When a Bi-on-Pt substitution in 1T-PtS₂ (1 of 9 replaced) is calculated with TM, the net spin moment of the cell is 1.001 μB and the largest spin moment on one atom is 0.076 μB.

We ran LAK on Se substituting for Cl in CsYSnCl6 (P312) (16.7% Se) and found that its net spin moment of the cell is 1 μB and its largest spin moment on one atom is 0.348 μB.

When Mn substituting for Pt in B20 PtAl (P213) (3.12% Mn) is calculated with PBEsol (remark: doubtful), the net spin moment of the cell is 3.758 μB.

We ran MS1 on a Sn-on-Bi substitution (site 1 of 2) in rhombohedral CaBiO₃ (No. 146) (1 of 6 replaced) and found that its net spin moment of the cell is 1 μB and its largest spin moment on one atom is 0.157 μB.

When a neutral Al vacancy (site 1 of 4) in In3GaAl4As8 (Pm) (32-atom cell) is calculated with PBEsol+D3(BJ) (remark: doubtful), the net spin moment of the cell is 1.017 μB.

When a neutral Bi self-interstitial in trigonal Na₃Ba₃SbBi₂ (No. 157) (cell size N_atoms = 27) is calculated with r2SCAN (remark: doubtful), the net spin moment of the cell is 0.500 μB and the largest spin moment on one atom is 0.079 μB.

We ran LDA on a S-on-O substitution (site 2 of 4) in triclinic VP₂O₇ (No. 1) (1 of 28 replaced) and found that its net spin moment of the cell is 4 μB and its largest spin moment on one atom is 1.103 μB.

When a neutral Br vacancy defect in trigonal Li₂PdBr₆ (No. 162) (cell size N_atoms = 27) is calculated with PBEsol+SOC, the net spin moment of the cell is 0.992 μB, the largest spin moment on one atom is 0.395 μB and the largest orbital moment on one atom, in size is 0.065 μB.